Q: What does r²SCAN+U give for CeNi(BO<sub>3</sub>)<sub>2</sub> [R-3, No. 148]?
A: The magnetic moment per atom is 0.00 μB per atom.